First-principles data

r2SCAN run on Sr2AmO4 in Pbam finished: average Bader volume of Sr = 16.9 Å³, average Bader volume of Am = 16.3 Å³, average Bader volume of O = 15.6 Å³
r2SCAN run on AlPt2CeSi in P4/nmm finished: average Bader volume of Ce = 19.6 Å³, average Bader volume of Pt = 26.6 Å³, average Bader volume of Al = 7.3 Å³, average Bader volume of Si = 11.9 Å³
r2SCAN run on GaCaSi in P63/mmc finished: average Bader volume of Ca = 14.5 Å³, average Bader volume of Ga = 22.6 Å³, average Bader volume of Si = 27.4 Å³
r²SCAN+U run on CoMg14CuO16 in Pmmm finished: average Bader volume of Cu = 8.8 Å³, average Bader volume of Mg = 4.5 Å³, average Bader volume of Co = 8.8 Å³, average Bader volume of O = 13.7 Å³
r2SCAN run on Nb12Sn3As in Pmmm finished: average Bader volume of Nb = 17.1 Å³, average Bader volume of Sn = 22.1 Å³, average Bader volume of As = 20.3 Å³
r²SCAN+rVV10 run on InTl4Br7 in C2/m finished: average Bader volume of Tl = 33.4 Å³, average Bader volume of In = 14.9 Å³, average Bader volume of Br = 35.8 Å³
r2SCAN run on Ba3Si2B6O16 in P-1 finished: average Bader volume of Ba = 23.1 Å³, average Bader volume of Si = 2.8 Å³, average Bader volume of B = 1.3 Å³, average Bader volume of O = 14.2 Å³
r²SCAN+rVV10 run on SnY4Sb2 in I-42d finished: average Bader volume of Y = 18.1 Å³, average Bader volume of Sn = 41.4 Å³, average Bader volume of Sb = 40.9 Å³
r2SCAN run on RhZrGe in P-62m finished: average Bader volume of Zr = 13.9 Å³, average Bader volume of Rh = 18.8 Å³, average Bader volume of Ge = 17.2 Å³
r²SCAN+rVV10 run on C5H10N2O5 in C2/c finished: average Bader volume of C = 6.1 Å³, average Bader volume of H = 4.1 Å³, average Bader volume of O = 15.9 Å³, average Bader volume of N = 16.9 Å³
r²SCAN+rVV10 run on C11H12N4O in P-1 finished: average Bader volume of C = 9.5 Å³, average Bader volume of H = 5.7 Å³, average Bader volume of O = 17.4 Å³, average Bader volume of N = 14.1 Å³
r²SCAN+rVV10 run on BiInBa2Sb in P21/m finished: average Bader volume of Ba = 31.4 Å³, average Bader volume of In = 28.9 Å³, average Bader volume of Bi = 49.8 Å³, average Bader volume of Sb = 54.5 Å³
r2SCAN run on Hf3InP in Cmcm finished: average Bader volume of Hf = 17.6 Å³, average Bader volume of In = 28.6 Å³, average Bader volume of P = 22.1 Å³
r2SCAN run on Nb6CP2 in C2/m finished: average Bader volume of Nb = 15.0 Å³, average Bader volume of C = 11.3 Å³, average Bader volume of P = 17.7 Å³
r2SCAN run on Ga2Hf5Sb in I4/mcm finished: average Bader volume of Hf = 17.6 Å³, average Bader volume of Ga = 21.4 Å³, average Bader volume of Sb = 29.2 Å³
r2SCAN run on CaMnFeP2 in I-4m2 finished: average Bader volume of Ca = 13.7 Å³, average Bader volume of Mn = 11.6 Å³, average Bader volume of Fe = 12.4 Å³, average Bader volume of P = 23.1 Å³
r2SCAN run on InPr3O in Pm-3m finished: average Bader volume of Pr = 24.4 Å³, average Bader volume of In = 40.8 Å³, average Bader volume of O = 12.5 Å³
r2SCAN run on MnCrWNb in F-43m finished: average Bader volume of Nb = 13.4 Å³, average Bader volume of W = 17.6 Å³, average Bader volume of Cr = 11.7 Å³, average Bader volume of Mn = 12.7 Å³
r2SCAN run on Rh3La4 in I-43d finished: average Bader volume of La = 23.4 Å³, average Bader volume of Rh = 29.3 Å³
r2SCAN run on VErB4 in Pbam finished: average Bader volume of Er = 12.9 Å³, average Bader volume of V = 9.0 Å³, average Bader volume of B = 9.2 Å³
r²SCAN+rVV10 run on K2RbSeF in P4/mmm finished: average Bader volume of Rb = 26.3 Å³, average Bader volume of K = 21.4 Å³, average Bader volume of Se = 52.8 Å³, average Bader volume of F = 15.1 Å³
r2SCAN run on Pd2Sr3Ge4 in C2/m finished: average Bader volume of Sr = 19.9 Å³, average Bader volume of Pd = 27.4 Å³, average Bader volume of Ge = 26.8 Å³
r2SCAN run on Zn3Sr3Ge2 in Cmcm finished: average Bader volume of Sr = 21.2 Å³, average Bader volume of Zn = 26.8 Å³, average Bader volume of Ge = 33.0 Å³
r²SCAN+rVV10 run on Rb2KAg3As2 in R-3m finished: average Bader volume of Rb = 27.3 Å³, average Bader volume of K = 25.0 Å³, average Bader volume of Ag = 25.8 Å³, average Bader volume of As = 36.5 Å³
r2SCAN run on YRhPdZn in F-43m finished: average Bader volume of Y = 13.2 Å³, average Bader volume of Rh = 20.8 Å³, average Bader volume of Pd = 19.9 Å³, average Bader volume of Zn = 14.0 Å³
r2SCAN run on Ni6Cu5Ga in Immm finished: average Bader volume of Ni = 11.2 Å³, average Bader volume of Cu = 10.8 Å³, average Bader volume of Ga = 11.1 Å³
r2SCAN run on InRhHf in Cmcm finished: average Bader volume of Hf = 14.4 Å³, average Bader volume of Rh = 22.4 Å³, average Bader volume of In = 18.8 Å³
r²SCAN+rVV10 run on UCaRb2Se4 in P2/m finished: average Bader volume of Rb = 28.6 Å³, average Bader volume of Ca = 14.1 Å³, average Bader volume of U = 21.3 Å³, average Bader volume of Se = 39.1 Å³
r2SCAN run on Mg3Pd2Sn3 in Cmcm finished: average Bader volume of Mg = 7.3 Å³, average Bader volume of Pd = 28.4 Å³, average Bader volume of Sn = 30.4 Å³
r2SCAN run on Pd5Y2Ge2 in P4/mmm finished: average Bader volume of Y = 14.6 Å³, average Bader volume of Pd = 19.1 Å³, average Bader volume of Ge = 17.4 Å³
r²SCAN+rVV10 run on C32H32N2O4S4 in P-1 finished: average Bader volume of C = 9.2 Å³, average Bader volume of H = 6.7 Å³, average Bader volume of O = 18.6 Å³, average Bader volume of N = 11.5 Å³, average Bader volume of S = 24.5 Å³
r2SCAN run on MgAuAl in P-62m finished: average Bader volume of Mg = 6.3 Å³, average Bader volume of Au = 37.9 Å³, average Bader volume of Al = 9.8 Å³